r²SCAN+rVV10 predicts that a shorted capacitor of tetragonal (P4mm) KNbO3 (001) between Al(001) electrodes (17 cation planes thick, ending in KO, fcc Al strained to fit the film, abrupt single-domain model) (remark: not checked against measurements) has a bulk-averaged out-of-plane polar cation–anion offset Δz_bulk of 0.14 Å.